DFT-LDA predicts that Sn$_4$SeS$_3$Te$_4$ (space group Cm) (remark: doubtful: it includes the strain energy of another functional's geometry) has an alloy formation enthalpy from the P21/m parent compounds SnSTe and SnSeTe of 0.994 meV atom⁻¹.